DFT results

When Ti on Zn's site in wurtzite ZnO (P63mc) (charge +2) is calculated with HSE06, the d_Ti–O (4 nearest O) is 1.84 angstrom and the Ti–O stretching force constant for the 4 nearest O neighbors is 15.9 eV/Å².
When a Ti substitutional on Ga (Ti_Ga) in indium gallium zinc oxide (R3m) (ordered model, q = +1) is calculated with HSE06 (remark: its small supercell probably lowers the symmetry), the d_Ti–O (3 nearest O) is 1.86 angstrom, the Ti–O stretching force constant for the 3 nearest O neighbors is 12.1 eV/Å², the distance between Ti and its 4th closest O neighbour is 1.95 angstrom, the bond-stretching force constant k between Ti and its 4th closest O atom is 4.3 eV/Å², the distance between Ti and its 5th closest O neighbour is 1.97 angstrom and the bond-stretching force constant k between Ti and its 5th closest O atom is 4.3 eV/Å².